Computed values

Formula  Symmetry  Case  Functional  Remark  Result
tetragonal strontium dicarbide  -  +1% uniaxial strain parallel to [001]  GGA-PBE  -  energy difference ΔE with respect to the unstrained lattice 0.688 meV/atom; σ_uniaxial (tensile > 0) 1.601 GPa
Pb5S4Se  C2/m  -1.5% biaxial strain in the (001) plane  GGA-PBE  -  energy difference ΔE with respect to the unstrained lattice 4.195 meV/atom; mean in-plane stress (negative in compression) -1.576 GPa
BiSbS2  P3m1  +2.4% biaxial strain in the (0001) plane  PBE+D3(BJ)  -  energy difference ΔE with respect to the unstrained lattice 8.035 meV/atom; mean in-plane stress (negative in compression) 2.069 GPa
LiO2Sb  Pmma  ε_biax = +2% in the (001) plane  PET-OMAD-S+D3(BJ) (machine-learned potential)  doubtful: it relaxed to a cell whose proportions differ from the given one's by over 8%  energy difference ΔE with respect to the unstrained lattice 3.248 meV/atom; mean in-plane stress (negative in compression) 2.890 GPa
InN12Sc2Y9  C2/m  under uniaxial strain of +3% in the [001] direction, other dimensions fixed  PET-OMat-S (machine-learned potential)  -  energy difference ΔE with respect to the unstrained lattice 12.16 meV/atom; σ_uniaxial (tensile > 0) 9.154 GPa
AlAsInSb  R3m  -0.5% uniaxial strain parallel to [0001]  r²SCAN  -  energy difference ΔE with respect to the unstrained lattice 0.215 meV/atom; σ_uniaxial (tensile > 0) -0.487 GPa
NbO8Ti3  C2/m  +2.4% uniaxial strain parallel to [100]  MACE-MPA-0 (machine-learned potential)  -  energy difference ΔE with respect to the unstrained lattice 2.451 meV/atom; σ_uniaxial (tensile > 0) 3.026 GPa
tetragonal STO  -  ε_biax = -1% in the (001) plane  LDA  -  energy difference ΔE with respect to the unstrained lattice 2.667 meV/atom; mean in-plane stress (negative in compression) -3.779 GPa
strontium stannate  R-3  under uniaxial strain of -3% in the [0001] direction, other dimensions fixed  PBE+D3  -  energy difference ΔE with respect to the unstrained lattice 6.268 meV/atom; σ_uniaxial (tensile > 0) -4.399 GPa
AgAl5Se8  F-43m  ε_biax = -4.5% in the (001) plane  MACE-MPA-0+D3(BJ) (machine-learned potential)  -  energy difference ΔE with respect to the unstrained lattice 14.64 meV/atom; mean in-plane stress (negative in compression) -2.667 GPa
C9Ge5SiSn3  P31m  +2% biaxial strain in (0001), no Poisson relaxation  GGA-PBEsol  doubtful  energy difference ΔE with respect to the unstrained lattice 12.76 meV/atom
GeNi2Si  P2_1/m  +2% biaxial strain in (001), no Poisson relaxation  MACE-MPA-0 (machine-learned potential)  -  energy difference ΔE with respect to the unstrained lattice 10.54 meV/atom; mean in-plane stress (negative in compression) 6.234 GPa
La2MnO6Sn  C2/m  +1% uniaxial strain parallel to [100]  PET-OMat-S (machine-learned potential)  -  energy difference ΔE with respect to the unstrained lattice 0.561 meV/atom; σ_uniaxial (tensile > 0) 1.282 GPa
Hg2SSe  P3m1  ε_biax = -2.4% in the (0001) plane  PBEsol+D3(BJ)  -  energy difference ΔE with respect to the unstrained lattice 6.666 meV/atom; mean in-plane stress (negative in compression) -1.635 GPa
ZrSi4GeN8  I-4  +0.8% biaxial strain in the (001) plane  MACE-MPA-0 (machine-learned potential)  -  energy difference ΔE with respect to the unstrained lattice 0.661 meV/atom; mean in-plane stress (negative in compression) 1.131 GPa
WMoS4  -  sheet, +2.25% biaxial strain in its plane  Stillinger-Weber (force field)  -  energy difference ΔE with respect to the unstrained lattice 12.14 meV/atom; mean in-plane 2D stress (positive = tensile) 2.904 N/m
FeNi9Pt2  Cmmm  ε_biax = +3% in the (001) plane  EAM (force field)  -  energy difference ΔE with respect to the unstrained lattice 9.536 meV/atom; mean in-plane stress (negative in compression) 4.029 GPa
AlN4Sc3  Pmmm  ε_biax = +0.75% in the (100) plane  r²SCAN  -  energy difference ΔE with respect to the unstrained lattice 1.724 meV/atom; mean in-plane stress (negative in compression) 3.786 GPa
H3KNb  Pm-3m  ε_biax = +1% in the (111) plane  PET-OMAD-S (machine-learned potential)  -  energy difference ΔE with respect to the unstrained lattice 0.304 meV/atom; mean in-plane stress (negative in compression) 0.573 GPa
Zr2SSeTe2  P3m1  +1% uniaxial strain along [1-100]  PBE+D3(BJ)  -  energy difference ΔE with respect to the unstrained lattice 0.622 meV/atom; σ_uniaxial (tensile > 0) 0.777 GPa
Al3GaP4  Cm  +2.4% uniaxial strain parallel to [010]  GFN1-xTB (tight binding)  -  energy difference ΔE with respect to the unstrained lattice 3.730 meV/atom; σ_uniaxial (tensile > 0) 2.248 GPa
Li2TaNbO6  R3  +4.5% biaxial strain in the (0001) plane  PET-OMAD-S (machine-learned potential)  -  energy difference ΔE with respect to the unstrained lattice 41.42 meV/atom; mean in-plane stress (negative in compression) 12.53 GPa
SiGe  Imm2  -2% biaxial strain in the (001) plane  Tersoff (force field)  -  energy difference ΔE with respect to the unstrained lattice 10.22 meV/atom; mean in-plane stress (negative in compression) -3.933 GPa
Ag3Li2  I4/mmm  ε_biax = +0.8% in the (001) plane  MACE-MPA-0 (machine-learned potential)  -  energy difference ΔE with respect to the unstrained lattice 0.202 meV/atom; mean in-plane stress (negative in compression) 0.249 GPa
GePt3Si2Ti3  P-6  +3.38% [1-100]/[0001] shear strain  GGA-PBE  -  energy difference ΔE with respect to the unstrained lattice 5.031 meV/atom; τ 3.107 GPa
zirconium titanate  I-4m2  ε_biax = +2% in the (001) plane  PET-MAD-S 1.6 (machine-learned potential)  -  energy difference ΔE with respect to the unstrained lattice 8.368 meV/atom; mean in-plane stress (negative in compression) 5.194 GPa
Al2AsP  R3m  -3.6% biaxial strain in (11-20), no Poisson relaxation  PET-OMAD-S+D3(BJ) (machine-learned potential)  -  energy difference ΔE with respect to the unstrained lattice 34.24 meV/atom; mean in-plane stress (negative in compression) -7.797 GPa
AlBiLaO6Sc  R3  -1.2% uniaxial strain parallel to [1-100]  GGA-PBE  -  energy difference ΔE with respect to the unstrained lattice 1.179 meV/atom; σ_uniaxial (tensile > 0) -2.204 GPa
Al3InO6  Cm  ε_biax = +0.8% in the (010) plane  MACE-MPA-0 (machine-learned potential)  -  energy difference ΔE with respect to the unstrained lattice 1.433 meV/atom; mean in-plane stress (negative in compression) 2.616 GPa
O4Pb3Sn  Pm  ε_biax = -2% in the (001) plane  LDA  -  energy difference ΔE with respect to the unstrained lattice 6.272 meV/atom; mean in-plane stress (negative in compression) -2.962 GPa
lead(II) selenide  Cmcm  -1.2% uniaxial strain parallel to [100]  LDA  -  energy difference ΔE with respect to the unstrained lattice 0.673 meV/atom; σ_uniaxial (tensile > 0) -0.659 GPa
Si4C  Cm  +1% biaxial strain in the (0001) plane, other dimensions held  PET-OMAD-S (machine-learned potential)  -  energy difference ΔE with respect to the unstrained lattice 2.270 meV/atom; mean in-plane stress (negative in compression) 2.239 GPa